Calculated properties

Ga3AsSb2 (space group P63mc) by r²SCAN => ΔHf -0.26 eV per atom
hexagonal boron nitride (BN) (space group P-6m2, no. 187), -3% uniaxial strain along [1-100] by r2SCAN+rVV10 => cell length a 2.449 Å, ρ 2.397 g/cm^3, mean distance to the closest neighbouring atom 1.413 Å, shortest bond length from B to its first coordination sphere 1.413 Å, maximum first-shell B–neighbour separation r_max 1.435 Å, mean lateral strain ε_lat 0.306 %; vs experimental value: unstrained BN (phase not stated): density 2.27 g/cm³ (theoretical density); unstrained BN (α-BN, graphite type, P-6m2): a = 2.504, c = 6.674 Å
monoclinic BaTaNbO6 (space group Cm, no. 8), +0.75% uniaxial strain along [001] by GGA-PBEsol => atomic volume 15.6 Å^3/atom
monoclinic Sc4GeSe2S (space group P2/m, no. 10) by HSE => density of states N(E) averaged over approximately EF ± 0.2 eV 0.303 states/eV per atom
SrAgSi3 (space group I4mm), -1.2% biaxial strain in the (110) plane by PET-MAD-S 1.6 (machine-learned potential) => atomic volume 19.5 Å^3/atom
tetragonal MgIn2SnN4 (space group I-42m, no. 121) by GW (G0W0@r2SCAN) => calculated VBM–CBM gap 1.18 eV
tetragonal MgSc2Sn (space group P4/mmm, no. 123) by GGA-PBEsol => elastic Debye temperature θD 359.6 K
hexagonal ZrCu2Ge (space group P63/mmc, no. 194) by HSE (remark: doubtful: it includes the strain energy of another functional's geometry) => ΔHf -0.36 eV per atom
Ga2AlP2As (space group P3m1) by PBEsol on HSE06 bands+SOC => electron mobility (directional average, 300 K) 277.7 cm²/(V s), basal-plane component of the electron mobility tensor at room temperature 276.8 cm²/(V s), μn (∥ c, T = 300 K) 279.4 cm²/(V s), average in-plane electron mobility at room temperature (strain plane) 276.8 cm²/(V s), electron mobility perpendicular to the strained plane at room temperature 279.4 cm²/(V s), hole mobility μh at room temperature (averaged over directions) 253.5 cm²/(V s)
hexagonal TaNi6Zn (space group P-6m2, no. 187) by r²SCAN => cell length a 5.100 Å, unit-cell edge length c 4.090 Å, ρ 10.79 g/cm^3, mean distance to the closest neighbouring atom 2.496 Å
cubic tungsten triselenide (WSe3) (space group Pm-3m, no. 221) by SOGGA11 => atomic volume 30.2 Å^3/atom
tetragonal BeOsGe (space group I4mm, no. 107) by GGA-PBEsol => static refractive index n(0) averaged over directions 4.248
trigonal Cr2O (space group P-3m1, no. 164) by r²SCAN (remark: not the ground state; doubtful; without LO-TO splitting) => highest-frequency Γ mode without LO–TO splitting 419 cm-1
SrH2PbO2BrCl (space group Cm), +1% uniaxial strain along [100] by r²SCAN => atomic volume 18.8 Å^3/atom
PbSe (space group I4/mmm) by r2SCAN+rVV10 => ΔHf -0.67 eV per atom; vs experimental value: PbSe (cubic, Fm-3m): formation enthalpy -100 kJ/mol (298 K)
monoclinic TaNbPt10 (space group C2/m, no. 12) by r²SCAN => mean separation ⟨d⟩ between niobium and its 12 closest neighbors 2.775 Å, mean separation ⟨d⟩ between tantalum and its 12 closest neighbors 2.773 Å
tetragonal LiAg2SO4F (space group P-42m, no. 111) by HSE => ρ 4.718 g/cm^3, mean distance to the closest neighbouring atom 1.836 Å, cell length a 4.611 Å, unit-cell edge length c 5.590 Å, mean separation ⟨d⟩ between silver and its 6 closest neighbors 2.490 Å, mean separation ⟨d⟩ between lithium and its 6 closest neighbors 2.399 Å
monoclinic Ga3AlN3Sb (space group Cm, no. 8), -1.2% biaxial strain in the (001) plane by GGA-PBEsol => density of states N(E) averaged over approximately EF ± 0.2 eV 0.061 states/eV per atom, ΔE vs. the undeformed cell 2.088 meV per atom, direction-averaged in-plane stress σip (positive for tension) -1.928 GPa
tetragonal MoRu2Si (space group P4/mmm, no. 123) by DFT-LDA => atomic volume 13.1 Å^3/atom
LuPdSi (space group P63/mmc) by N12 => atomic volume 17.5 Å^3/atom
tetragonal Zr3AgZn2 (space group P4/mmm, no. 123), -1.6% biaxial strain in the (001) plane by GGA-PBEsol => lowest ω_opt(Γ) (< 0 if imaginary) 74.28 cm-1
tetragonal cadmium diarsenide (CdAs2) (space group I4122, no. 98), -1.5% biaxial strain in the (110) plane by GGA-PBEsol => calculated smallest direct gap 0.865 eV
trigonal HfTiSnO6 (space group P312, no. 149), at 4.5 GPa by r²SCAN => lowest ω_opt(Γ) (< 0 if imaginary) 62.56 cm-1, average electronic part of the relative permittivity 5.023, static refractive index n(0) averaged over directions 2.241, optical birefringence (extraordinary minus ordinary) -0.207
orthorhombic Cd2Al2O5 (space group Ima2, no. 46) by DD-r2SCANH => calculated VBM–CBM gap 3.71 eV
rhombohedral Mg4SnSSe4 (space group R3m, no. 160) by r²SCAN (remark: without LO-TO splitting) => highest-frequency Γ mode without LO–TO splitting 328 cm-1
tetragonal BeMgGe2As4 (space group I-42m, no. 121) by GGA-PBEsol => ΔHf -0.15 eV per atom
orthorhombic CsRbSn2F6 (space group Amm2, no. 38) by r²SCAN => ΔHf -2.69 eV per atom
cubic ScNi4Sb (space group F-43m, no. 216) by PET-OMat-S (machine-learned potential) => Voigt–Reuss–Hill shear modulus 44.02 GPa, Young's modulus (Voigt–Reuss–Hill average) 119.5 GPa, C11 181.0 GPa, C12 118.1 GPa, C44 55.12 GPa, Poisson's ratio (Hill) 0.357
monoclinic Pb6SeSTe4 (space group C2/m, no. 12) by optB88-vdW (remark: doubtful) => hole effective mass (harmonic mean over directions) 0.127 m_0
Zr3Ti3Te4 (space group Amm2) by rVV10 => ΔHf -0.54 eV per atom
NbCo2Ni (space group P4/mmm) by r2SCAN+rVV10 => density of states N(E) averaged over approximately EF ± 0.2 eV 0.313 states/eV per atom, average electron speed at the Fermi level 3.704 10⁵ m/s, spin polarisation of the electronic states near the Fermi level -78.21 %, largest local magnetic moment (spin contribution) 0.640 μ_B
tetragonal CaLaIr (space group I4mm, no. 107) by HISS+SOC (remark: doubtful) => density of states N(E) averaged over approximately EF ± 0.2 eV 0.568 states/eV per atom, average electron speed at the Fermi level 2.071 10⁵ m/s